{"formula": "MeNH2 adsorbed on Ru(0001), with a quarter layer of O in hcp hollows (2×2)", "case": "associative (non-dissociative) adsorption at 0.99 nm⁻²", "xc": "rev-vdW-DF2", "shortest adsorbate–surface N–Ru distance [Å]": 2.21}